First-principles data

Within r2SCAN+rVV10, MeSO3H adsorbed on hydroxylated anatase TiO2(001), with 4.7 terminal OH per nm² (coverage 0.78 per nm², intact) (remark: not checked against measurements; the real surface's reconstruction is left out; at best metastable, as a reacted form is lower in r2SCAN+rVV10) is found to have an energy of adsorption, negative when adsorption is favorable of -1.03 eV.
Within transition-state theory on rev-vdW-DF2//r2SCAN+rVV10, the etch step *TaBr3 + *Br → TaBr4(g) (the Ta is an adatom, and takes Br from the terrace) on Ta(110) with 3.3 Br per nm² on its terrace (1.23 nm² cell) (remark: not checked against measurements; a lower path may exist; a structure isn't fully relaxed; its electronic state is in doubt; the products lie above the transition state; the saddle may be that of another motion) is found to have a log10 of the rate constant of the barrier-crossing step at 25 °C, with k in s⁻¹ of 2.1, a log10 of the rate constant of the barrier-crossing step at 250 °C, with k in s⁻¹ of 6.7 and a log10 of the rate constant of the barrier-crossing step at 600 °C, with k in s⁻¹ of 9.2.
Within rev-vdW-DF2, breakup of surface-bound B2 into 2 adsorbed B on RuAl(100) terminated by Al (remark: not checked against measurements) is found to have an energy change of the surface reaction, each species adsorbed on its own of 1.36 eV.
Within a mean-field microkinetic model on RPBE//rev-vdW-DF2 (worse than guessing on published processes), thermal ALD of Ir on Ir(211) from Ir(CH2CHCHCH2)Cp, then H2 (doses: 10 Pa for 2 s then 100 Pa for 10 s, with 5 s purges) (remark: this model missed its lab check; every site acts as a step edge in the model; the precursor already loosens a ligand as it lands; the model has no sink for the precursor's carbon, so any that stays limits growth; self-limited growth) is found to have a net number of Ir atoms deposited per unit area per cycle at 100 °C of 3.2 atoms/nm², a net number of Ir atoms deposited per unit area per cycle at 200 °C of 7.6 atoms/nm², a net number of Ir atoms deposited per unit area per cycle at 300 °C of 9.2 atoms/nm² and a net number of Ir atoms deposited per unit area per cycle at 400 °C of 3.7 atoms/nm².
Within HSE06-D3(BJ)//r2SCAN+rVV10, the ligand transfer F* + SiHCl(CH3)2 → Cl* + SiHF(CH3)2, which hands Cl to a top In atom (originally bonded to 3 O and 3 F) on surface-fluorinated bixbyite In2O3(111) (F coverage: 3.4 atoms/nm²) (1.78 nm² cell) (remark: r2SCAN+rVV10 missed its lab check on barriers) is found to have an intrinsic activation energy (relative to the adsorbed reactant) of 0.78 eV, a transition-state energy relative to the separated reactants of 0.22 eV, an E_a,rev (from the adsorbed products) of 1.71 eV and a highest overall barrier between any state and a later state, with the desorption step counted of 0.78 eV.
A pair of carbon and oxygen interstitials in Cu (copper) [Fm-3m] (108-site supercell, 3.75 Å apart, sharing 1 host neighbour, C beside 6 Cu, O beside 6 Cu) was studied in r2SCAN, where its relaxation volume change ΔV_rel on pairing equals 0.2 Å3, its largest displacement among the host lattice atoms equals 0.24 angstrom, its C Bader charge equals -0.93 e, its d_min(C-Cu) equals 1.85 angstrom, its O Bader charge equals -1.15 e and its d_min(O-Cu) equals 1.89 angstrom.
Within rev-vdW-DF2//r2SCAN+rVV10, SiH4 adsorbed on Si(111), with one H on each top Si atom (coverage 0.87 per nm², intact) (remark: not checked against measurements) is found to have an energy of adsorption, negative when adsorption is favorable of -0.14 eV.
The band of the symmetric C-H stretch of CH3 bonded to Si (3 modes per cell) at the reacting site after the step C-H* + SiMe3(NMe2) → C-SiMe3* + HNMe2 on H-passivated diamond(111) with a single H on each top-layer C (0.9 nm² cell) was studied in r2SCAN+rVV10 (remark: the product may have lower forms), where its lowest harmonic frequency in the band equals 2999 cm^-1, its harmonic wavenumber of the highest mode in the band equals 3004 cm^-1, its ω_harm for an E-field along the surface normal equals 3004 cm^-1 and its harmonic vibrational frequency (E ∥ surface) equals 2999 cm^-1.
Within harmonic transition-state theory on rev-vdW-DF2, decomposition of adsorbed CH3N(CH)CH2 to adsorbed CH3NCH2 and adsorbed CH on Al/Rh-terminated RhAl(110) (remark: this method missed its lab check on barriers) is found to have a lg(k_fwd/s⁻¹) at 200 °C of -0.4, a lg(k_fwd/s⁻¹) at 300 °C of 1.8, a lg(k_fwd/s⁻¹) at 400 °C of 3.5 and a log10 of the reverse reaction rate per site in s⁻¹ at unit coverages and 300 °C of 5.5.
gaseous CF3Br (name: bromotrifluoromethane) was studied in ωB97M-V//ωB97X-D3(BJ) (remark: a structure keeps a stray imaginary mode), where its ionization energy (adiabatic) equals 11.23 eV.
an unsupported 8-cation-layer (001) slab cleaved from ferroelectric o-Hf0.5Zr0.5O2 (Pca21) (polar axis c, Hf and Zr in alternate planes, with 1 × (OH⁻ added on the positive face and H⁺ added on the negative face) per 26 Å² cell) was studied in r2SCAN+rVV10 (remark: not checked against measurements), where its mean bond length of oxygen with 2 cation neighbours on the negatively polarised face equals 2.01 angstrom, its mean atoms-in-molecules (AIM) charge per O atom bonded to 2 cations at the negative (P−) polar face equals -1.24 e, its mean bond length of oxygen with 3 cation neighbours on the negatively polarised face equals 2.17 angstrom, its mean atoms-in-molecules (AIM) charge per O atom bonded to 3 cations at the negative (P−) polar face equals -1.35 e, its average M–OH distance for OH bridging 2 metal centers on the P− side equals 2.18 angstrom and its Bader charge averaged over OH species bonded to 2 cations at the surface with negative bound charge equals -0.68 e.
Within PBEsol, lanthanum-doped Hf0.75Zr0.25O2 in the polar Pca2_1 phase, La on 12.5% of cation sites with compensating V_O on 3.12% of O sites (stress-free, one quasi-random Hf21Zr7La4O62 cell, single domain, axis 1 the long one and 3 along the polarization as counted from fluorite) (remark: not checked against measurements) is found to have a C11 of 306 GPa, a C22 of 341 GPa, a C33 of 357 GPa, a C23 of 130 GPa, a C13 of 118 GPa and a C12 of 123 GPa.
Within HSE06, PdLi3 [Fm-3m] (r2SCAN structure) is found to have a G/A (ballistic) across (001) of 0.588 ×10¹⁵ S/m², a G/A (ballistic) across (110) of 0.539 ×10¹⁵ S/m² and a G/A (ballistic) across (111) of 0.576 ×10¹⁵ S/m².
Within r2SCAN+rVV10, the 8-formula-unit SrTiO3 perovskite supercell with 1 Ba substituted for Sr (stress-free, space group R3m) (remark: not checked against measurements) is found to have an effective number of neighbours coordinating barium of 12.0, a largest deviation of Ba from its ideal lattice site of 0.04 angstrom, a mean bond distance around Ti of 1.950 angstrom, a minimum bond length around Ti of 1.900 angstrom, an effective number of neighbours coordinating titanium of 5.9 and a largest deviation of Ti from its ideal lattice site of 0.09 angstrom.
Within PBEsol, a rutile-based superlattice of TiO2 and SiO2 layered parallel to the (001) plane (3 and 1 cation planes in turn, stress-free, space group Amm2) (remark: not checked against measurements) is found to have a lowest Γ-point optical phonon frequency (12-atom cell, no LO-TO splitting) of 114 cm^-1 and a frequency of the highest zone-center optical mode (12 atoms per cell, no LO/TO splitting) of 822 cm^-1.
The reaction SiMe3(NMe2) → SiMe3* + NMe2* (dissociative adsorption) on clean ZnO(10-10) (wurtzite) (1.34 nm² cell) was studied in RPBE//r2SCAN+rVV10 (remark: r2SCAN+rVV10 missed its lab check on barriers; a structure isn't fully relaxed; charge probably enters the slab's conduction band, so it's sensitive to the k-mesh and method), where its reverse barrier height E_b,rev equals 0.53 eV.
Within rev-vdW-DF2, the reaction Al(CH3)3* → Al(CH3)2* + CH3* on Al/Ni-terminated NiAl(110) precovered with 1.2 iPr-amd per nm² (1.64 nm² cell, iPr-amd: N,N'-diisopropylacetamidinate) (remark: the saddle has no imaginary mode on a rigid slab) is found to have a stretched Al-C bond length in the TS geometry (bond breaking) of 3.06 angstrom, a transition-state net Bader charge of the adsorbate of 0.09 e and a ZPE difference between transition state and initial state of -0.03 eV.
Within B2GP-PLYP-D3(BJ)//ωB97X-D3(BJ), the H⁻ + Zn(NH2)⁺ ion-pair channel of gas-phase ZnH(NH2) under electron impact (remark: not checked against measurements) is found to have a thermochemical threshold at 0 K of 10.83 eV.
Within HSE06, substitutional Cl at the O site in amorphous HfO2 between two Pt(111) electrodes (2.1 Å from the electrode's outer plane at interface 1, at a site bonded to 2 Hf + 1 Pt, 9.9×10¹³ per cm²) (remark: one site in one model; includes another atom's leaving its site; includes a wider rearrangement of the stack; run without spin; not checked against measurements) is found to have a defect formation energy, E_F set by the metal electrode, μ from the total energies of the Cl2 and O2 molecules of 2.17 eV.
A surface Si atom (bonded to 3 N, and to F of the adsorbate; 1.4 Å below the adsorbate-free surface's top heavy atom) beside reacted XeF2 (split into Xe (with no bond to the surface), F (with no bond to the surface) and F (on Si)) on β-Si3N4(0001) with 6.0 NH2 and 6.0 NH per nm² (coverage 0.67 per nm²) was studied in r2SCAN ΔSCF on r2SCAN+rVV10 geometries (remark: its lab check passed, but had no case like this; other products may be lower), where its Si 2p3/2 core-electron binding energy (CEBE) from the adsorbate-free substrate's vacuum level on a scale anchored to one measured line equals 105.58 eV, its silicon 2p3/2 core-electron binding energy shift (ΔCEBE) from the same level in the substrate equals 0.91 eV, its Si 2p3/2 CLS in the initial-state approximation, relative to the substrate peak equals 0.63 eV and its core-hole screening contribution to the Si 2p3/2 BE shift relative to the substrate signal equals 0.28 eV.
Within LAK + Landauer transport, the Σ31 (651)[-111] symmetric tilt grain boundary in bcc Nb (remark: the same calculation in r2SCAN missed its lab check; may depend on the cell's size) is found to have an area-specific resistance of 0.500 fΩ m², a mean electron reflectivity of 48.0 % and a specific Landauer conductance (per unit area) of 0.9600 ×10¹⁵ S/m².
Within rev-vdW-DF2//r2SCAN+rVV10, the reaction [C6H5N]H* + Hf(OtBu)4 → [C6H5N]Hf(OtBu)3* + tBuOH (Hf(OtBu)4 = tetrakis(tert-butoxo)hafnium) at a full inhibitor layer of aniline (bound by aniline + OH* → C6H6N* + H2O; 4.2 per nm²) on a-HfO2 slab with 6.7 surface OH per nm² (1.19 nm² cell) (remark: not checked against measurements; from a constrained structure, not a true saddle; one patch of a glass that a learned potential made; the products lie above the transition state) is found to have a transition-state energy relative to the separated reactants of 2.23 eV.
The reaction OH(surface) + HCl(g) → Cl(surface) + H2O(g) on hydroxylated MgO(111) (13.1 bridging OH/nm²) after OH → Cl exchange at 1.1 sites per nm² (0.92 nm² cell) was studied in r2SCAN+rVV10 (remark: not checked against measurements), where its mean differential reaction energy over the range from zero to this coverage equals -0.39 eV.
One NO molecule in OSG network (SiCOH) of composition Si27C18O45H54 with 1.5 silicon atoms per CH3 group (at one cell's bottleneck, centred 1.71 Å from the nearest atom of the undisturbed glass, closest contact O to H 2.52 Å) was studied in r2SCAN on r2SCAN+rVV10 geometries (remark: not checked against measurements; the glass is a bond-switching model; the search can miss sites where the gas takes an electron or reacts; what the saddle joins is unconfirmed; the top is approximate, as no saddle converged), where its gas permeation barrier, taken as the maximum insertion energy along the easiest path through the glass with respect to the free gas equals 0.24 eV and its overall diffusion barrier along the optimal minimum-energy path (MEP) through the glass, referenced to the lowest-energy site equals 0.34 eV.
the gas-phase dissociation SnH3(vinyl) → SnH3 + C2H3 was studied in CCSD(T)//ωB97X-D3(BJ) (remark: not checked against measurements), where its BDE at 0 K equals 3.24 eV.
the 180° domain wall on (31-40) in wurtzite MgTe (an IDB* with a kink every 3½ cells, whose step moves those kinks, at -3% biaxial strain across the polar axis) was studied in HSE06 on r2SCAN+rVV10 geometries (remark: not checked against measurements), where its E_DW equals 90.2 mJ/m² and its domain-wall sideways-motion barrier per unit area (entire wall advancing one step) equals 49.6 mJ/m².
Within LAK on r2SCAN geometries, an O atom (bonded to 1 In, 1 Ga and 1 Zn; 3.09 Å from the defect) at an O vacancy holding one H (charge -1; as H on metal; the missing O was bonded to 3 Ga; nearest metals Ga at 1.4 Å, Zn at 2.0 Å, Ga at 2.3 Å, Zn at 3.0 Å and Ga at 3.2 Å) in amorphous InGaZnO_x (In/Ga/Zn molar ratio 1/2/1) (remark: such values missed their lab check; a learned potential made the glass; metals trap two of the electrons, and in HSE06 such forms are almost never as stable as charge +1) is found to have a ¹⁷O C_Q of 4.15 MHz.
The reaction H* + H* → H2(g) (recombinative desorption) at two neighbouring top atoms (Ga-H and Ga-H) on H-covered GaN(0001), strained by +3.0% in its plane (H on three top atoms in four, 1.11 nm² cell) was studied in RPBE//r2SCAN+rVV10 (remark: not checked against measurements), where its energy change of reaction, final state = separated products equals 1.91 eV, its energy of reaction to the adsorbed products (desorption not included) equals 1.97 eV and its desorption energy of the gaseous product equals -0.06 eV.
an interface-adjacent O vacancy for o-Hf0.5Zr0.5O2(100) on a-SiO2 (0.7 Å into the orthorhombic Hf0.5Zr0.5O2 from interface 1, at a site bonded to 1 Hf + 1 Zr) was studied in HSE06 (remark: one site in one model; this method missed its lab check), where its isotropic part of the 91Zr hyperfine tensor at the atom with the largest spin, charge state +1 equals -210.6 MHz.
A Pt atom (in C8H13Pt; bonded to 3 C, and to 3 Mo of the surface) of the adsorbed product of the step Pt(MeCp)Me3 → Pt(MeCp)Me2* + Me* on clean Mo(110) (coverage 0.89 per nm²) was studied in r2SCAN ΔSCF on r2SCAN+rVV10 geometries (remark: its lab check passed, but had no case like this; its calibration, in a metal, may not carry over; the product may have lower forms; less sure for a transition metal in a compound), where its Pt 4f7/2 binding energy (referenced to the Fermi level, calibrated to one measured line) equals 72.25 eV.
Within r2SCAN+rVV10, a bilayer of WSSe (Se-W-S from the bottom) on MoSSe (Se-Mo-S from the bottom) with its upper layer shifted 5/6 of the cell's long diagonal from AbA AcA stacking (sites lettered from the bottom, anions in capitals, strained to a common lattice, AbA BaB is at 1/3) (remark: not checked against measurements) is found to have an energy measured from that of the AbA BaB registry of 48.76 meV per unit cell, a spacing of the atomic planes bounding the van der Waals gap of 3.539 angstrom and a change in electrostatic potential from the bottom vacuum to the top vacuum of -1369.6 mV.
The reaction BuPO3H2 → O2P(OH)Bu* + H* (by O-H scission; BuPO3H2 = butylphosphonic acid) on bare C54-TiSi2(001) (1.57 nm² cell, gas at 10 Pa) was studied in transition-state theory on r2SCAN+rVV10 (remark: this method missed its lab check on sticking probabilities; assumes that the H is carried off; other bonds change too; the slab has a lower form), where its log10(r_net / s⁻¹) per site at 150 °C, competing reactions neglected equals 4.3, its log10(r_net / s⁻¹) per site at 250 °C, competing reactions neglected equals 4.3, its log10(r_net / s⁻¹) per site at 350 °C, competing reactions neglected equals 4.3 and its log10(r_net / s⁻¹) per site at 450 °C, competing reactions neglected equals 4.2.